Simulation summary

We ran RPBE on Ni-Al divacancy in Ni5Al3 (Cmmm) (with the a axis shorter than b) (remark: not checked against measurements) and found that its association energy (isolated defects minus complex) for Al vacancy and Ni vacancy is 0.00 eV.

When the reaction N2H4* + Cl* → NH2NH* + HCl* on Mo(110) is calculated with harmonic transition-state theory on r2SCAN+rVV10//rev-vdW-DF2 (remark: the same calculation in rev-vdW-DF2 missed its lab check on barriers; only an estimate, as no saddle converged), the log10(kf/s⁻¹) at 200 °C, per site at unit coverages is -7.7, the log10(kf/s⁻¹) at 300 °C, per site at unit coverages is -3.9, the log10(kf/s⁻¹) at 400 °C, per site at unit coverages is -1.1 and the base-10 logarithm of the per-site reverse rate constant in s⁻¹ at 300 °C and unit coverages is 5.6.

We ran rev-vdW-DF2 on the reaction C6H6* → cyclo[CCHCHCHCHCH]* + H* on Al-terminated γ-TiAl(110) and found that its C-H separation at the saddle point for the dissociating bond is 1.45 Å, its absolute value of the transition-state imaginary frequency, frozen slab is 1132 cm-1, its q_ads(TS), net Bader charge is -0.79 e and its zero-point vibrational energy correction to the forward reaction barrier is -0.21 eV.

When antipolar o-ZrO₂ (Pbca) with 6.25% Gd cation substitution compensated by 1.56% vacancies on the O sublattice (clamped to the polar phase's (001) plane at -1% biaxial strain, in its own lowest orientation, one quasi-random Zr30Gd2O63 cell) is calculated with DFT (LDA) (remark: not checked against measurements), the relative energy with respect to the ferroelectric Pca2_1 film is -9.8 meV per formula unit.

When an O atom (neighbours Zn at 1.86 Å (which has 3 O), Ga at 1.94 Å (6 O), In at 2.14 Å (5 O); 3.13 Å from the defect) at an O vacancy (charge +1; the missing O was bonded to 1 In, 1 Ga and 1 Zn; nearest metals Ga at 1.7 Å, Zn at 2.0 Å, In at 2.1 Å, In at 3.3 Å and Zn at 3.4 Å) in amorphous In-Ga-Zn-O (In:Ga:Zn = 2:1:2) is calculated with LAK on r2SCAN geometries (remark: a learned potential made the glass; the structure isn't a minimum in HSE06; this form is never the stable one in HSE06), the s-channel spin population in the atom's projector augmented-wave sphere is 0.004 electrons and the on-site p spin magnetisation within the PAW radius is 0.061 electrons.

When the band of the bend of OH bonded to Hf (one mode per cell) at the reacting site before the step O-H* + HfCl4 → O-HfCl3* + HCl on hydroxylated monoclinic HfO₂(-111) slab carrying 2.3 bridging and 2.3 terminal OH groups per square nanometer (1.3 nm² cell) is calculated with DFT (PBEsol) (remark: such values missed their lab check in r2SCAN+rVV10), the harmonic wavenumber is 686 cm-1.

When the band of the wag of SiH2 bonded to two O (mixed with the Si-O stretch of OH bonded to Si; one mode per cell) at the reacting site after the step O-SiH3* + H2O → O-SiH2(OH)* + H2 (earlier: SiH3(NiPr2) binds at O-H and loses NiPr2 as HNiPr2) on α-cristobalite SiO₂(101) surface with 4.9 single silanol groups per nm² (1.6 nm² cell) is calculated with DFT (PBEsol) (remark: not checked against measurements; the product may have lower forms; rough, from few k-points), the per-cell infrared absorption intensity summed over x and y in the surface plane is 300 km/mol.

We ran r2SCAN+rVV10//rev-vdW-DF2 on an adlayer of CO on Al-terminated RuAl(100) (1.07 nm² cell) (remark: not checked against measurements; lies above a mixture of thinner and denser layers in rev-vdW-DF2) and found that its integral adsorption energy per adsorbate at 1.9 nm⁻² (negative if bound) is -0.70 eV.